First-principles data

In₂AsP (Cm) by DFT-HSE06 → energy of mixing from InP and InAs in the P63mc structure 6.190 meV/atom